DFT results

| compound | case | functional | remark | apsis of the collision at 1 eV [Å] | apsis of the collision at 3 eV [Å] | apsis of the collision at 10 eV [Å] | apsis of the collision at 30 eV [Å] | apsis of the collision at 100 eV [Å] | apsis of the collision at 300 eV [Å] |
|---|---|---|---|---|---|---|---|---|---|
| Na–Nb pair (neutral atoms, isolated) | lowest electronic state found, head-on collision, by centre-of-mass energy | scalar-relativistic ωB97M-V | not checked against measurements | 2.092 | 1.851 | 1.530 | 1.260 | 0.948 | 0.698 |